C14 Laves phase TaV2: theory against experiment

Band gap. Calculations give 0.00 eV with DFT (PBE), 0.00 eV with DFT (PBEsol), 0.00 eV with DFT (r2SCAN), 0.00 eV with hybrid DFT (HSE06) and 0.00 eV with BEEF-vdW. In the lab it is 0 eV (C14, a metal, no gap).